Compound & Symmetry & System & Theory & Result \\
\hline
silicon carbodiimide nitride (Si$_{2}$CN$_{4}$) & #41 & Y$_{C}$ center & r2SCAN & Q$_{Bader}$(Y), q = +3 2.07 e; Q$_{Bader}$(Y), q = +2 2.08 e; Q$_{Bader}$(Y), q = +1 2.03 e; Q$_{Bader}$(Y), q = 0 2.00 e; Q$_{Bader}$(Y), q = -1 2.04 e \\
ordered Mg$_{0.125}$Zn$_{0.875}$Se & #216 & Y$_{Mg}$ center, alloy with an ordered atomic arrangement & r2SCAN & Q$_{Bader}$(Y), q = +1 1.93 e \\